Compound & Symmetry & System & Functional & Magnetic moment per atom [μ_B/atom] \\
\hline
tetragonal LaTiZnGe$_2$ & I-4m2 & - & LDA & 0.0 \\
monoclinic LiMnCl$_6$ & C2/m & on the lattice of LiTcCl6 & HISS & 0.2 \\